Simulation summary

HSE06 on r²SCAN+rVV10 geometries run on a free-standing (100) film of 6 cation layers cut from polar orthorhombic (Pca21) Hf0.5Zr0.5O2, polar axis c, Hf and Zr in alternate planes, with 1 × (O replaced by 2 F) on each face per 26 Å² cell (remark: not checked against measurements; the k-mesh can miss a band edge) finished: ionisation energy (polarization's positive face) = 8.89 eV, ionisation energy (polarization's negative face) = 9.09 eV, electron affinity (polarization's positive face) = 3.22 eV, electron affinity (polarization's negative face) = 3.42 eV, theoretical band gap (counting any surface states) = 5.67 eV
HSE06 on r²SCAN+rVV10 geometries run on a free-standing (100) film of 6 cation layers cut from polar orthorhombic (Pca21) ZrO2, polar axis c, 1×2 cell, bare (remark: not checked against measurements; the k-mesh can miss a band edge) finished: ionisation energy (mean of both faces) = 8.30 eV, electron affinity (mean of both faces) = 3.20 eV, theoretical band gap (counting any surface states) = 5.10 eV
one-shot HSE06 on r²SCAN+rVV10 orbitals and geometries run on unsupported 5-cation-layer HfO2 (101) slab cleaved from the tetragonal P42/nmc phase, 4 oxygen per 45 Å² of each face exchanged for 2 fluorine apiece, indices for lattice parameters 3.6, 3.6 and 5.2 Å (remark: this method missed its lab check; it may have no barrier to the lower form; only metastable; the k-mesh can miss a band edge) finished: ionisation energy (from the bulk band edge, mean of both faces) = 10.50 eV
r²SCAN+rVV10 run on unsupported 6-cation-layer (001) slab cleaved from ferroelectric o-HfO2 (Pca21), polar axis: c, cell: 1×2 (52 Å²), adsorbates per cell: 2 OH⁻ on the positive face and 2 H⁺ on the negative, doping per cell: 1 Si_Hf, dopant position: outermost cation layer of the positive face (remark: not checked against measurements; sensitive to the arrangement of H; the k-mesh can miss a band edge) finished: ionisation energy (polarization's positive face) = 6.64 eV, ionisation energy (polarization's negative face) = 5.80 eV, electron affinity (polarization's positive face) = 2.48 eV, electron affinity (polarization's negative face) = 1.64 eV, theoretical band gap (counting any surface states) = 4.16 eV
r²SCAN+rVV10 run on a free-standing (010) film of 3 cation layers cut from β (C2/m) Ga2O3, indexed on a 12.2 × 3.0 × 5.8 Å cell, bare (remark: not checked against measurements; the film left that phase as it relaxed, and what it became depends on the search; the k-mesh can miss a band edge) finished: ionisation energy (mean of both faces) = 7.81 eV, electron affinity (mean of both faces) = 5.00 eV, theoretical band gap (counting any surface states) = 2.81 eV
r²SCAN+rVV10 run on unsupported 6-cation-layer (001) slab cleaved from ferroelectric o-ZrO2 (Pca21), polar axis c, 1×2 cell, with 2 × (OH⁻ added on the positive face and H⁺ added on the negative face), doped with 1 Si for Zr per 53 Å² cell, dopants in the middle layers (remark: not checked against measurements; sensitive to the arrangement of H; the k-mesh can miss a band edge) finished: ionisation energy (polarization's positive face) = 6.96 eV, ionisation energy (polarization's negative face) = 5.09 eV, electron affinity (polarization's positive face) = 3.67 eV, electron affinity (polarization's negative face) = 1.80 eV, theoretical band gap (counting any surface states) = 3.29 eV
r²SCAN+rVV10 run on free-standing fluorite (Fm-3m) CeO2(111) slab with 5 cation layers, 5 H2O adsorbed on each surface per 51 Å² cell (remark: the same calculation in HSE06 missed its lab check; some molecules are loosely bound and turn easily; sensitive to the arrangement of H; the k-mesh can miss a band edge) finished: ionisation energy (from the bulk band edge, mean of both faces) = 6.28 eV
one-shot HSE06 on r²SCAN+rVV10 orbitals and geometries run on 8-cation-layer free-standing (100) slab of NaCl-type MgO (Fm-3m), 2×2 cell, with 1 × (3 O replaced by 2 N) on each face per 35 Å² cell (remark: this method missed its lab check; the k-mesh can miss a band edge) finished: ionisation energy (from the bulk band edge, mean of both faces) = 7.39 eV
r²SCAN+rVV10 run on a free-standing (110) film of 4 cation layers cut from rutile (P42/mnm) GeO2, 2×1 cell, with 4 H2O taken up on each face per 36 Å² cell (remark: the same calculation in HSE06 missed its lab check; some molecules are loosely bound and turn easily; sensitive to the arrangement of H; the k-mesh can miss a band edge) finished: ionisation energy (from the bulk band edge, mean of both faces) = 6.33 eV
r²SCAN+rVV10 run on freestanding (001)-oriented rutile TiO2 (P42/mnm) film 10 cation layers thick, (2×2) cell, 2 NH3(ads)/84 Å² on each side (remark: the same calculation in HSE06 missed its lab check; sensitive to the arrangement of H; the k-mesh can miss a band edge) finished: ionisation energy (from the bulk band edge, mean of both faces) = 5.36 eV
one-shot HSE06 on r²SCAN+rVV10 orbitals and geometries run on a free-standing (100) film of 6 cation layers cut from rutile (P42/mnm) SnO2, 2×1 cell, with 2 HF taken up on each face per 30 Å² cell (remark: not checked against measurements; sensitive to the arrangement of H; the k-mesh can miss a band edge) finished: ionisation energy (mean of both faces) = 9.41 eV
one-shot HSE06 on r²SCAN+rVV10 orbitals and geometries run on substrate-free alpha-Al2O3 film (R-3c corundum) with (0001) orientation and 8 layers of cations, 1 adsorbed HCl per face per 20 Å² surface unit cell, indices based on a 4.8 × 4.8 × 13.0 Å unit cell (remark: not checked against measurements; sensitive to the arrangement of H; the k-mesh can miss a band edge) finished: ionisation energy (mean of both faces) = 9.50 eV, electron affinity (mean of both faces) = 2.47 eV, theoretical band gap (counting any surface states) = 7.03 eV
r²SCAN+rVV10 run on free-standing (110) film of 3 cation layers cut from zinc blende (F-43m) GaN, pristine surface, indexed using lattice parameters 4.5, 4.5 and 4.5 Å (remark: not checked against measurements; the k-mesh can miss a band edge) finished: ionisation energy (mean of both faces) = 5.78 eV, electron affinity (mean of both faces) = 4.23 eV, theoretical band gap (counting any surface states) = 1.55 eV